rhombohedral sodium niobate (No. 161) | GGA-PBEsol | enthalpy of formation: -2.58 eV/atom [measured: NaNbO3 (Pbcm): formation enthalpy = -1315.9 kJ/mol (298 K)]
Hf2ZrTi3NiAl2 (No. 6) | LDA | density of states N(E) averaged over approximately E_F ± 0.4 eV: 1.030 states/eV per atom | ΔE_mix vs. Amm2 Hf3Ti3NiAl2 and Amm2 Zr3Ti3NiAl2: 4.253 meV atom⁻¹
ordered Sn0.5Ge0.5Se0.5S0.5 (No. 6) | rVV10 | volumetric mass density: 4.912 g/cc | nearest-neighbor distance averaged over all atoms: 2.623 Å | unit-cell parameter a: 4.547 Å | cell length b: 3.990 Å | unit-cell edge length c: 11.27 Å | cell angle beta (conventional cell): 90.42 deg
MoVS2Se2 (P3m1), neutral Se vacancy (next to 3 Mo), 24-atom cell, from the pure elements | PBE+D3(BJ) | formation energy E_f: 2.83 eV
Ge2Si (No. 119) | GGA-PBE | enthalpy of formation: 0.03 eV/atom
GeSi2 (No. 156), V(Ge)× defect (next to 4 Si), 36-atom supercell | GGA-PBEsol | computed gap between the highest occupied and lowest unoccupied levels: 0.000 eV
MoSi7C8 (R3m) | PET-OMAD-S (machine-learned potential) | incompressibility: 214 GPa
CoPd (P-3m1), (10-10) surface, 4.5 Å film | LDA | E_surf: 2.13 J/m²